formula  system  functional  result
gaseous Nb(NEt2)3  name: tris(diethylamido)niobium  ωB97X-D3(BJ)  ZPVE 11.366 eV
baddeleyite-type HfO2  N interstitial defect (N_i), charge +2, spin 1/2, about C1 symmetry, nucleus: N with 2 O at 1.35 to 1.36 Å and 4 Hf at 2.40 to 2.93 Å, part of the defect and with the most spin  HSE06  principal component of A(¹⁴N) with the smallest absolute value 1.35 MHz; ¹⁴N principal hyperfine coupling constant (middle by magnitude) 3.17 MHz; principal ¹⁴N hyperfine coupling constant of largest magnitude 131 MHz; core-polarization contribution to the ¹⁴N isotropic hyperfine coupling constant -42.3 MHz